Calculated properties

formula & system & theory & remark & initial-state O 1s binding-energy shift (relative to its element's mean in the defect-free film) [eV] & initial-state O 1s binding-energy shift (relative to the same atom without the defect) [eV] \\
\hline
amorphous In-Ga-Zn oxide (In:Ga:Zn = 5:1:3) & O atom (bonded to 3 In and 1 Zn; 3.32 Å from the defect) at an O vacancy holding one H (charge -1; as H on metal; the missing O was bonded to 2 In, 1 Ga and 1 Zn; nearest metals In at 1.8 Å, In at 1.9 Å, In at 2.7 Å, In at 3.3 Å and Ga at 3.6 Å) & r²SCAN & not checked against measurements; a learned potential made the glass; it may ionize in a larger cell; metals trap two of the electrons, and in HSE06 such forms are almost never as stable as charge +1; without the cell's charged background, about 0.2 eV higher per unit of positive charge; with the core hole its sign may differ & -0.02 & -0.11 \\